- SnS2, sheet, +1% uniaxial strain along a shortest lattice vector: DFT-PBE ionization potential (IP) 6.84 eV
- Sr2NbTiO6 in P4/mmm: MACE-MPA-0 (machine-learned potential) polycrystalline shear modulus in the Voigt-Reuss-Hill approximation 90.19 GPa, VRH Young's modulus 230.5 GPa, elastic stiffness c11 331.1 GPa, elastic stiffness c12 92.76 GPa, elastic stiffness c13 97.52 GPa, elastic stiffness c33 318.7 GPa